| formula | space group | system | experimental value | theory | result |
|---|---|---|---|---|---|
| orthorhombic CrNiPt₂ | Pmmm, No. 47 | - | - | r2SCAN + spin-orbit coupling | magnetic anisotropy energy density 6.58 MJ/m³; E_MAE 1.1 meV per magnetic atom |
| monoclinic Pt₂S₆Ti | C2/m, No. 12 | - | - | r2SCAN+rVV10 shifted to the HSE06 gap | direct optical absorption coefficient α at λ = 589 nm 20 per μm |
| tetragonal IrMnZr₂ | P4/mmm, No. 123 | - | - | r2SCAN + spin-orbit coupling | orbital magnetic moment of zirconium with spins along c -0.014 μB; orbital magnetic moment of manganese with spins along c 0.007 μB; orbital moment μL of Mn for spins parallel to the a axis 0.003 μB |
| tetragonal IrSn₃Y | I4mm, No. 107 | - | - | r2SCAN | Vzz at the Ir nucleus -9.19 ×10²¹ V/m²; iridium electric field gradient (EFG) asymmetry parameter 0.00; unsigned quadrupole coupling constant (QCC) of Ir 181 MHz; highest-frequency Ir NQR line 90.7 MHz |
| cubic BHfRh₃ | Pm3̄m, No. 221 | p-type conduction | - | HSE06 + spin-orbit coupling | maximum power factor divided by relaxation time at room temperature 32 ×10¹⁰ W/(m K² s); maximum power factor divided by relaxation time at 600 K 58 ×10¹⁰ W/(m K² s); maximum power factor divided by relaxation time at 900 K 84 ×10¹⁰ W/(m K² s) |
| tetragonal IrLa₂MgSr | P4/mmm, No. 123 | Mössbauer hyperfine parameters of 193Ir | - | r2SCAN | Ir Mössbauer ΔEQ -7.87 mm/s; Vzz at the Ir nucleus -51.0 ×10²¹ V/m²; iridium electric field gradient (EFG) asymmetry parameter 0.00 |
| tetragonal Ir₂TaTi₅ | P4̄m2, No. 115 | - | - | r2SCAN | unsigned quadrupole coupling constant (QCC) of Ir 89.1 MHz; highest-frequency Ir NQR line 45.0 MHz |
| fcc iridium | Fm3̄m, No. 225 | - | a = 3.84 Å | PBE0 | lattice parameter a 3.825 Å |